Task: estimate the HSE06 result for P on Si's site near the interface of SiO2 on Si0.75Ge0.25(001) strained to Si (1.1 Å into the amorphous SiO2 from interface 1, at a site bonded to 4 O, Fermi level at the VBM of Si0.75Ge0.25, against black P and Si) (remark: one site in one model; not checked against measurements).
Answer: E_f (q = +1) 2.94 eV, E_f (q = 0) 4.68 eV and E_f (q = -1) 4.78 eV

Q: What does r2SCAN give for a sulfur dopant on an oxygen site in monoclinic Ga2O3 (charge state +4, at the O site coordinated by 3 Ga at 1.84–1.94 Å) (remark: metastable, as the same atoms form a lower defect)?
A: The Ga Bader charge (one atom, 3.3 Å from the defect center) is 1.92 e, the O Bader charge (one atom, 3.4 Å from the defect center) is -1.28 e, the O Bader charge (one atom, 3.6 Å from the defect center) is -1.28 e and the O Bader charge (one atom, 3.9 Å from the defect center) is -1.29 e.

Task: estimate the r²SCAN+rVV10 result for the band of the O-H stretch of hydrogen-bonded OH bonded to two Al (the lower in wavenumber of 2 such; one mode per cell) at the reacting site after the step O-SiMe3* + AlMe3 → O-AlMe2* + SiMe4 (earlier: SiMe3(NMe2) binds at O-H and loses NMe2 as HNMe2) on hydroxylated α-Al2O3(0001) (15.3 bridging OH/nm²) (1.4 nm² supercell) (remark: such values missed their lab check in r2SCAN+rVV10; the product may have lower forms; rough for a hydrogen-bonded group).
Answer: anharmonicity-corrected wavenumber (Morse model) 3384 1/cm

Q: What does r²SCAN with half a core hole give for an O atom (neighbours Zn at 1.94 Å (which has 4 O), In at 2.10 Å (5 O), Zn at 2.15 Å (4 O), Zn at 2.18 Å (5 O), Zn at 2.26 Å (5 O)) in In-Zn-O in the amorphous phase (In:Zn at. ratio 1:2) (pristine, quenched model 5, 1 eV broadening, energies calibrated against the measured ZnO peak) (remark: such values missed their lab check; a learned potential made the glass)?
A: The O K-edge absorption onset at a cross section of 0.25 Mb is 531.60 eV, the normalized first moment of the O K-edge XAS spectrum over 528–548 eV is 538.75 eV, the O K-edge XAS peak position (1st of 3 peaks) is 534.3 eV, the O K-edge XAS peak position (peak 2 of 3) is 537.4 eV and the hν at O K-edge XAS peak 3 of 3 is 541.1 eV.

Q: What does TASK on r²SCAN geometries give for Si3Ge (P-4m2) with Tl on 3.12% of the Ge sites (3.8×10²⁰ cm⁻³) (ordered alloy, periodic array of neutral dopants, at the undoped r2SCAN lattice, no spin-orbit coupling) (remark: not checked against measurements)?
A: The distance of E_F below the VB edge (undoped host, equal number of holes, jellium countercharge) is 0.209 eV.

Task: estimate the r²SCAN+rVV10 result for the reaction H2 → H* + H* (dissociative adsorption) on bare rutile TiO2(110) (surface cell area 1.15 nm²) (remark: this method missed its lab check on barriers; a product with both H on O may be much lower; sensitive to the slab's thickness).
Answer: ΔE‡_rev 0.31 eV

Task: estimate the one-shot HSE06 on r²SCAN+rVV10 orbitals and geometries result for an isolated slab of 6 cation layers cleaved from bulk rutile TiO2 (P42/mnm) along the (110) plane (2 × 1 lateral supercell, no passivation, Mg_Ti ×1 and V_O ×1 per 38 Å² cell, dopants in the outermost cation plane) (remark: not checked against measurements; one-shot gaps come out too wide in this compound; the k-mesh can miss a band edge).
Answer: electron affinity (EA) at the face closest to the dopants 3.83 eV, electron affinity (E_vac − E_C), far face 4.41 eV and theoretical E_g (counting any surface states) 3.82 eV

Q: What does HSE06-D3(BJ)//r²SCAN+rVV10 give for the etch step F2(g) → F (on the site's neighbour Si) + F (on the site's own Si), with the surface's Si-Si (the named bond) parted (the first reaction of F2 near the Si-Si chain bond of (*Si)(*SiH)2SiH) on Si(110), with one H on each top Si atom (1.25 nm² cell) (remark: not checked against measurements)?
A: The product energy relative to the separated reactants is -6.67 eV.

Q: What does DD-PBE0 on HSE06 geometries give for As on Ge's site next to a vacancy of Ge in diamond-cubic Ge [Fd-3m] (at the measured lattice, charge -2, spin 1/2, about Cs symmetry, nucleus: Ge with 4 Ge at 2.45 to 2.46 Å, 4.31 Å from the atom with the most spin, mean of 2 alike) (remark: probably depends on the cell's size; sensitive to the k-mesh; the isotropic part lacks core polarization)?
A: The a_iso(⁷³Ge) is -3.87 MHz and the ⁷³Ge axial hyperfine parameter b (defined by A∥ = a + 2b) is -0.99 MHz.

Task: estimate the DD-RSH-CAM result for molybdenum in an interstitial position in cristobalite-like GeSe2 [I-42d, tetragonal] (remark: a lower state may be missing; this method missed its lab check on levels).
Answer: zero-phonon line for hole capture in charge state +1 1.55 eV, E_rel (h⁺ capture at q = +1) 0.21 eV, average phonon energy for hole capture in charge state +1 21 meV, lower-bound estimate of the Huang–Rhys parameter S for hole trapping in charge state +1 9.9, classical NMP hole-capture barrier (initial charge state +1) 2.14 eV and emission peak energy for radiative hole capture in charge state +1 1.34 eV

Task: estimate the r²SCAN+rVV10//rev-vdW-DF2 result for the reaction HI* → H* + I* on Ru(0001) precovered with 1.3 dmpd per nm² (1.59 nm² cell, dmpd: 2,4-dimethylpentadienyl) (remark: the same calculation in rev-vdW-DF2 missed its lab check on clean surfaces' barriers; an adsorbed state may be short-lived; the saddle is mainly another motion than the bond's breaking).
Answer: barrier height from the adsorbed reactant to the transition state 0.31 eV

Q: What does PBEsol give for migration of the Hf_Sn–Vac_Sn pair in rutile SnO2 (path: the lowest for long-range travel along one line, charge -4) (remark: depends on the cell's size; not checked against measurements)?
A: The diffusion barrier is 3.22 eV, the pressure derivative of the migration barrier, dE_m/dP is 0.0 Å3, the strain derivative of the migration barrier for biaxial strain in the (001) plane (tensile positive) is -30 meV/%, the smallest signed change in migration barrier per unit tensile strain over all orientations, uniaxial stress along [100] is -84 meV/% and the largest (most positive) strain coefficient of the migration energy among orientations, under uniaxial tension along [100] is 72 meV/%.